Computed values

When silver on a lattice site in Mo (space group Im-3m) is calculated with RPBE + defect scattering theory, the residual resistivity in the dilute limit is 6.08 μΩ cm per at.%.
We ran r2SCAN on a Zn atom (bonded to 4 O; 2.98 Å from the defect) at interstitial H (charge -1; as a hydroxyl; nearest metals Zn at 2.0 Å, Zn at 2.2 Å, Zn at 2.6 Å, In at 2.6 Å and Zn at 2.7 Å) in amorphous In-Zn oxide (In:Zn = 1:3) (remark: not checked against measurements; a learned potential made the glass; it may ionize in a larger cell; metals trap two of the electrons, and in HSE06 such forms are almost never as stable as charge +1; without the cell's charged background, about 0.2 eV higher per unit of positive charge; with the core hole its sign may differ) and found that its initial-state Zn 1s binding-energy shift (relative to its element's mean in the defect-free film) is -0.12 eV and its initial-state Zn 1s binding-energy shift (relative to the same atom without the defect) is -0.13 eV.